Simulation summary

Cd5ZnSe5Te (No. 25), point defect V_Cd^0 (site 3 of 5), 24-atom host supercell, chemical potentials taken from the elemental phases by HSE => ΔEf 2.75 eV
Mg4TiSiO8 (C2/m), neutral O vacancy (next to 3 Mg and 1 Ti), 28-atom cell, from the pure elements by HSE (remark: doubtful: it includes the strain energy of another functional's geometry) => ΔEf 6.54 eV
GeCr2VSe6 (No. 146), point defect Vac_V^0, 40-atom host supercell, chemical potentials taken from the elemental phases by OFR2 (remark: doubtful: it includes the strain energy of another functional's geometry) => ΔEf 2.66 eV
Hf3Zr2CN4 (No. 160), point defect V_Hf^0 (site 3 of 3), 30-atom host supercell, chemical potentials taken from the elemental phases by GGA-PBEsol => ΔEf 3.33 eV
ZrRu2Sn (No. 123), point defect Sn_Zr^0, 32-atom host supercell, chemical potentials taken from the elemental phases by MACE-MPA-0 (machine-learned potential) => ΔEf 1.40 eV
CrFeCo2 (No. 123), point defect V_Co^0, 32-atom host supercell, chemical potentials taken from the elemental phases by r²SCAN (remark: doubtful: the run may have ended in a false, metastable or unconverged electronic or spin state) => ΔEf 6.10 eV
PdSnS4 (No. 12), point defect S_Sn^0, 36-atom host supercell, chemical potentials taken from the elemental phases by r²SCAN+D3(BJ) => ΔEf 3.23 eV
Sc5Si2Bi (No. 69), point defect Si_Bi^0, 32-atom host supercell, chemical potentials taken from the elemental phases by r²SCAN => ΔEf 0.12 eV
Mo4S3Se2Te3 (Pm), neutral Mo vacancy (next to 4 S and 2 Te), 24-atom cell, from the pure elements by r²SCAN+rVV10 => ΔEf 4.95 eV
La2NiZnO6 (No. 12), point defect V_Ni^0, 40-atom host supercell, chemical potentials taken from the elemental phases by r²SCAN => ΔEf 7.50 eV
Ca2AuGa (No. 123), point defect V_Ga^0, 32-atom host supercell, chemical potentials taken from the elemental phases by GGA-PBEsol (remark: doubtful) => ΔEf 0.95 eV
CdHgZn2Se4 (No. 6), point defect V_Se^0 (next to 1 Cd, 2 Hg and 1 Zn), 32-atom host supercell, chemical potentials taken from the elemental phases by GGA-PBEsol => ΔEf 1.24 eV
In6PAs4Sb (No. 156), point defect V_In^0 (site 5 of 6), 36-atom host supercell, chemical potentials taken from the elemental phases by r²SCAN => ΔEf 2.22 eV
Hf3Zr3TiN8 (R-3m), neutral N vacancy (6-fold site), 60-atom cell, from the pure elements by r²SCAN+SOC (remark: doubtful: it includes the strain energy of another functional's geometry) => ΔEf 4.32 eV
TiNiSi (No. 189), point defect V_Ti^0, 27-atom host supercell, chemical potentials taken from the elemental phases by r²SCAN => ΔEf 2.96 eV
PtNb2S4Se2 (No. 12), point defect V_Nb^0, 27-atom host supercell, chemical potentials taken from the elemental phases by r²SCAN+rVV10 => ΔEf 6.71 eV
Ti5WRu4 (No. 123), point defect V_Ti^0 (site 1 of 3), 40-atom host supercell, chemical potentials taken from the elemental phases by HSE (remark: doubtful: it includes the strain energy of another functional's geometry) => ΔEf 5.37 eV
Mg2Zn2S3Te (No. 156), point defect F_i^0, 32-atom host supercell, chemical potentials taken from the elemental phases by HSE (remark: doubtful: it includes the strain energy of another functional's geometry) => ΔEf -3.52 eV
MgGa2HfO6 (No. 146), point defect V_O^0 (site 2 of 2), 40-atom host supercell, chemical potentials taken from the elemental phases by HSE (remark: doubtful: it includes the strain energy of another functional's geometry) => ΔEf 5.08 eV
CaCu3S3 (R-3), neutral S vacancy, 28-atom cell, from the pure elements by r²SCAN+rVV10 (remark: doubtful: it includes the strain energy of another functional's geometry) => ΔEf 2.24 eV
Hf2SnS4Se2 (No. 8), point defect Se_i^0, 27-atom host supercell, chemical potentials taken from the elemental phases by r²SCAN+rVV10 (remark: doubtful: it includes the strain energy of another functional's geometry) => ΔEf 1.63 eV
In2Ga2AlAs5 (No. 119), point defect V_As^0 (next to 2 Ga and 2 In), 30-atom host supercell, chemical potentials taken from the elemental phases by GGA-PBEsol => ΔEf 2.53 eV
In2GaBAs4 (Pmm2), neutral O interstitial, 32-atom cell, from the pure elements by HSE (remark: doubtful: it includes the strain energy of another functional's geometry) => ΔEf -2.40 eV
HfZrCS (No. 160), point defect S_i^0, 28-atom host supercell, chemical potentials taken from the elemental phases by r²SCAN+SOC (remark: doubtful: it includes the strain energy of another functional's geometry) => ΔEf 5.82 eV
Hg5ZnSeTe5 (P1), neutral Zn interstitial, 36-atom cell, from the pure elements by optB88-vdW (remark: doubtful: it includes the strain energy of another functional's geometry) => ΔEf 1.78 eV
Y2PdGe2 (No. 127), point defect V_Y^0, 30-atom host supercell, chemical potentials taken from the elemental phases by GGA-PBEsol => ΔEf 3.26 eV
In5AlSb6 (No. 115), point defect Sb_In^0 (site 2 of 3), 24-atom host supercell, chemical potentials taken from the elemental phases by PET-OMAD-S (machine-learned potential) => ΔEf 1.14 eV
SrCa2Mg9 (No. 166), point defect V_Mg^0 (site 3 of 3), 48-atom host supercell, chemical potentials taken from the elemental phases by r²SCAN => ΔEf 0.98 eV
Ba2SrPd4Sn3 (No. 115), point defect V_Ba^0, 30-atom host supercell, chemical potentials taken from the elemental phases by r²SCAN (remark: doubtful: it includes the strain energy of another functional's geometry) => ΔEf 2.73 eV
Sr2Sb2O2S3 (C2/m), neutral Sb interstitial, 27-atom cell, from the pure elements by r²SCAN => ΔEf 3.35 eV
YCd2BiO6 (No. 146), point defect V_Bi^0, 40-atom host supercell, chemical potentials taken from the elemental phases by GGA-PBEsol => ΔEf 11.04 eV
TiCrCo2 (No. 123), point defect Ti_Co^0, 32-atom host supercell, chemical potentials taken from the elemental phases by r²SCAN+rVV10 (remark: doubtful: it includes the strain energy of another functional's geometry) => ΔEf 1.45 eV